First-principles data

With ωB97M-V/SMD//B3LYP-D4 with no outer waters, we obtain for the aqueous species NbOCl₂(OH)₃²⁻ (distorted octahedron, spin multiplicity 1) a Nb–Cl Wiberg bond index (min) of 0.24, a largest Nb–Cl Wiberg bond order of 0.47, a Wiberg index of the niobium–oxo bond of 1.77, a Nb–OH Wiberg bond index (min) of 0.72 and a max. WBI(Nb–OH) of 0.75.